formula & space group & method & result \\
\hline
orthorhombic OSc4Y & Cmcm, No. 63 & DFT (r2SCAN) & resistivity times mean free path along worst axis 28.7 ×10⁻¹⁶ Ω m² \\
Zr2As2SeS & Imm2 & DFT (r2SCAN) & resistivity times mean free path along worst axis 234 ×10⁻¹⁶ Ω m² \\
rhombohedral Co16La2Ti & R3m, No. 160 & DFT (r2SCAN) & resistivity times mean free path along worst axis 28.6 ×10⁻¹⁶ Ω m²; spin polarisation of current 77 % \\
α-C2Th & C2/c, No. 15 & DFT (r2SCAN) & resistivity times mean free path along worst axis 27.5 ×10⁻¹⁶ Ω m² \\